Calculated properties

compound & space group & case & method & result \\
\hline
cubic CdCsCl$_{3}$ & - & (001) biaxial strain, ε$_{∥}$ = +4.5%, ε$_{⊥}$ = 0 & BLYP & lowest optical phonon at the zone centre (negative if imaginary) -36.50 cm⁻¹ \\
tetragonal SnNi$_{6}$Ta & P4/mmm & (110) biaxial strain, ε$_{∥}$ = +2%, ε$_{⊥}$ = 0 & GGA-PBEsol & lowest optical phonon at the zone centre (negative if imaginary) 104.8 cm⁻¹ \\
TiNbRu3Ga & Amm2 & +1.5% uniaxial strain along [001] & PET-OMat-S (machine-learned potential) & lowest optical phonon at the zone centre (negative if imaginary) 116.6 cm⁻¹ \\
Y2GeO5 & Cmc21 & - & MACE-MPA-0 (machine-learned potential) & lowest optical phonon at the zone centre (negative if imaginary) 85.82 cm⁻¹ \\
tetragonal RhCaGeSi$_{2}$ & I4mm & - & GGA-PBEsol & lowest optical phonon at the zone centre (negative if imaginary) 114.9 cm⁻¹; resistivity from phonons at 300 K (in the basal plane) 37.77 μΩ cm; resistivity from phonons at 300 K (along c) 32.53 μΩ cm; electron-phonon coupling constant λ 0.597; electrons' mean free path at 300 K 5.106 nm \\
purple plague (Al$_{2}$Au) & Fm-3m & biaxial ε$_{∥}$ = -1.5%, (111) plane & EAM (force field) & lowest optical phonon at the zone centre (negative if imaginary) 155.4 cm⁻¹ \\
TiGe & P63/mmc & - & HSE06 hybrid DFT & lowest optical phonon at the zone centre (negative if imaginary) 162.6 cm⁻¹ \\
rhombohedral MnSiO$_{3}$ & R-3 & biaxial ε$_{∥}$ = -0.8%, (0001) plane & r2SCAN meta-GGA & lowest optical phonon at the zone centre (negative if imaginary) 179.0 cm⁻¹ \\
tetragonal Pt$_{10}$RhIr & I4/mmm & biaxial ε$_{∥}$ = +1.5%, (001) plane & r2SCAN meta-GGA & lowest optical phonon at the zone centre (negative if imaginary) 51.79 cm⁻¹ \\
B8 BaO & - & +2.4% [1-100] uniaxial strain, lateral dimensions fixed & rigid-ion Morse (force field) & lowest optical phonon at the zone centre (negative if imaginary) 81.40 cm⁻¹ \\
tetragonal Fe$_{2}$LaGe$_{2}$ & I4/mmm & +1.6% [100] uniaxial strain & r2SCAN meta-GGA & lowest optical phonon at the zone centre (negative if imaginary) 107.5 cm⁻¹ \\
rhombohedral InKO$_{2}$ & R3m & - & r2SCAN meta-GGA & lowest optical phonon at the zone centre (negative if imaginary) 105.1 cm⁻¹; lattice thermal conductivity across the c axis at 300 K 13.08 W/(m K); lattice thermal conductivity along the c axis at 300 K 5.844 W/(m K) \\